DFT results

BLYP+D3 run on CdMgCl4 [C2/m] finished: shear modulus (Hill average) = 16.74 GPa, Young's modulus (Hill average) = 43.36 GPa
PET-OMat-S+D3(BJ) (machine-learned potential) run on WMo3S8 [No. 8] finished: shear modulus (Hill average) = 36.32 GPa, Young's modulus (Hill average) = 90.07 GPa, Poisson's ratio (Hill average) = 0.240
MACE-MPA-0 (machine-learned potential) run on HfW2N3 [No. 139] finished: shear modulus (Hill average) = 92.34 GPa, Young's modulus (Hill average) = 253.6 GPa, elastic constant C11 = 500.2 GPa, elastic constant C12 = 310.1 GPa, elastic constant C13 = 217.5 GPa, elastic constant C33 = 515.1 GPa
PBE+D3 run on rock salt lanthanum arsenide [No. 225] finished: shear modulus (Hill average) = 42.26 GPa, Young's modulus (Hill average) = 104.9 GPa, elastic constant C11 = 163.7 GPa, elastic constant C12 = 19.40 GPa, elastic constant C44 = 29.09 GPa
PET-OMAD-S (machine-learned potential) run on Al4AsSb3 [I-42m] finished: shear modulus (Hill average) = 30.65 GPa, Young's modulus (Hill average) = 77.43 GPa, elastic constant C11 = 83.09 GPa, elastic constant C12 = 40.52 GPa, elastic constant C13 = 40.54 GPa, elastic constant C33 = 81.18 GPa
DFT (r2SCAN) run on SnSi7 [No. 115] finished: shear modulus (Hill average) = 60.31 GPa, Young's modulus (Hill average) = 147.1 GPa, elastic constant C11 = 176.3 GPa, elastic constant C12 = 29.44 GPa, elastic constant C13 = 56.49 GPa
DFT-PBE run on hexagonal cadmium telluride finished: shear modulus (Hill average) = 12.92 GPa, Young's modulus (Hill average) = 34.50 GPa, elastic constant C11 = 53.10 GPa, elastic constant C12 = 28.24 GPa, elastic constant C13 = 22.37 GPa; vs measured: CdTe (F-43m): shear modulus 14.2 GPa, Young's modulus 38 GPa (polycrystal, 298 K)
PET-MAD-S 1.6 (machine-learned potential) run on titania [No. 154] finished: shear modulus (Hill average) = 15.12 GPa, Young's modulus (Hill average) = 42.51 GPa, energy relative to the C2/c structure = 9.08 meV/atom, Poisson's ratio (Hill average) = 0.406, longitudinal speed of sound in a polycrystal = 6.530 km/s, transverse speed of sound in a polycrystal = 2.599 km/s; vs measured: TiO2 (phase not stated): shear modulus 112 GPa (298 K, isotropic average from single-crystal elastic constants), Poisson's ratio 0.28 (polycrystal, 298 K); TiO2 (rutile, P42/mnm): longitudinal speed of sound 9.27 km/s (polycrystal), transverse speed of sound 5.15 km/s (polycrystal); TiO2 (tetragonal): Young's modulus 283 GPa
PET-OMat-S (machine-learned potential) run on MnCo6Ni5 [P3m1] finished: shear modulus (Hill average) = 91.58 GPa, Young's modulus (Hill average) = 231.0 GPa, elastic constant C11 = 300.4 GPa, elastic constant C12 = 112.0 GPa, elastic constant C13 = 73.26 GPa, elastic constant C33 = 332.0 GPa
WC run on silicon [No. 206] (remark: doubtful) finished: shear modulus (Hill average) = 61.90 GPa, Young's modulus (Hill average) = 151.4 GPa, Poisson's ratio (Hill average) = 0.223, Vickers hardness (empirical estimate) = 9.347 GPa, longitudinal speed of sound in a polycrystal = 8.197 km/s, transverse speed of sound in a polycrystal = 4.897 km/s; vs measured: Si (Fd-3m): shear modulus 66.5 GPa, Young's modulus 169 GPa (single crystal, bulk crystal), Poisson's ratio 0.28 (298 K), microindentation hardness 1150 kgf/mm², or 11.28 GPa, longitudinal speed of sound 8430 m/s, transverse speed of sound 5.34 km/s
MACE-MPA-0 (machine-learned potential) run on CsCl-type TiRu finished: shear modulus (Hill average) = 101.9 GPa, Young's modulus (Hill average) = 266.7 GPa, elastic constant C11 = 418.4 GPa, elastic constant C12 = 138.5 GPa, elastic constant C44 = 82.27 GPa, Poisson's ratio (Hill average) = 0.308
Tersoff (force field) run on SiGe [No. 8] finished: shear modulus (Hill average) = 55.88 GPa, Young's modulus (Hill average) = 137.8 GPa
MACE-MPA-0 (machine-learned potential) run on ScBiAl2O6 [No. 123] finished: shear modulus (Hill average) = 104.2 GPa, Young's modulus (Hill average) = 265.2 GPa, elastic constant C11 = 309.6 GPa, elastic constant C12 = 141.2 GPa, elastic constant C13 = 129.9 GPa, elastic constant C33 = 327.0 GPa
PET-MAD-S 1.6 (machine-learned potential) run on indium(III) nitride [No. 194] finished: shear modulus (Hill average) = 47.88 GPa, Young's modulus (Hill average) = 131.4 GPa, energy relative to the wurtzite structure = 360.8 meV/atom, Poisson's ratio (Hill average) = 0.373
PET-OMat-S (machine-learned potential) run on Cu2BrI [No. 160] finished: shear modulus (Hill average) = 11.96 GPa, Young's modulus (Hill average) = 32.71 GPa, elastic constant C11 = 62.91 GPa, elastic constant C12 = 32.42 GPa, elastic constant C13 = 28.97 GPa, elastic constant C33 = 64.91 GPa
SevenNet-0 (machine-learned potential) run on MgZn4O5 [No. 160] finished: shear modulus (Hill average) = 38.55 GPa, Young's modulus (Hill average) = 105.0 GPa, elastic constant C11 = 197.0 GPa, elastic constant C12 = 99.05 GPa, elastic constant C13 = 82.99 GPa, elastic constant C33 = 210.3 GPa